Calculated properties

Crystal	Space group	Case	Method	Remark	Ionization potential [eV]	measured
6H-CdI₂	P3̄m1, #164	sheet, layer count 4	LDA	-	6.25	-
SnScSbTe₄	R3m, #160	sheet, thickness 1 layer	vdW-DF2	doubtful	4.58	-
GaInSeTe	R3m, #160	sheet, thickness 1 layer	revPBE+D3(BJ)	doubtful	5.29	-
ε-InSe	-	sheet, thickness 1 layer	LDA	-	6.11	-
Hf4ZrSe10	C2/m	sheet, 2 layers	HSE06@PBE	-	5.99	-
Cd₂BaSb₂ (101̄1)	P3̄m1, #164	7.3 Å thick layer	PBEsol	-	3.78	-
CdS	-	(11-20) film, about 8 Å thick, with Te for the outermost S	HSE03	-	6.13	-
AlInAsSb (112̄0)	R3m, #160	6.6 Å thick layer	PBEsol	-	4.89	-
BiNaS₂ (112̄0)	R3̄m, #166	4.0 Å thick layer	PBE+D3(BJ)	-	4.83	-
TiO₂ (010)	Pnma, #62	5.6 Å thick layer	PBEsol	-	7.87	TiO2 (anatase, I41/amd): ionisation energy = 7.3 eV (valence band maximum relative to vacuum)
W2MoS3Se3	Cm	sheet, 2 layers	optB86b-vdW	doubtful	5.53	-
ZnMgO₂	-	(110) film, film thickness ~8 Å, {100}-oriented with respect to the parent cubic axes, Ge in place of the outermost Zn	LDA	-	4.26	-
W₃S₅Te	-	sheet	r2SCAN	doubtful	5.22	-
Y₂Sc₃N₅ (110)	I4/mmm, #139	9.4 Å thick layer	r2SCAN+D3(BJ)-ATM	-	3.36	-
CuPt-type AlInP₂ (112̄0)	-	6.0 Å thick layer	LDA	-	5.54	-
AlGa₃As₄ (112̄0)	P3m1, #156	8.1 Å thick layer	PBEsol	-	5.22	-